{"compound": "Ru(CH₃C(O)CHC(CH₂)O)(acac)* → Ru(acac)* + CH₃C(O)CHC(CH₂)O* on the Ru(0001) surface", "system": "acac: acetylacetonate", "method": "RPBE//rev-vdW-DF2", "remark": "the barrier may be too low, as DFT didn't follow the whole path; DFT didn't follow the whole path; an earlier saddle may be higher", "Ea from the adsorbed reactant [eV]": 1.04}
{"compound": "reaction MoCp(CO)2(NO)* → MoCp(CO)(NO)* + CO* on Mo(110) precovered with 4.6 H per nm²", "system": "1.75 nm² cell", "method": "r2SCAN+rVV10//rev-vdW-DF2", "remark": "the same calculation in rev-vdW-DF2 missed its lab check on clean surfaces' barriers", "Ea from the adsorbed reactant [eV]": 0.55, "energy of the activated complex relative to the reactant in the gas phase [eV]": -6.18, "change in apparent activation energy relative to the clean surface, both measured from the gas phase [eV]": 0.05}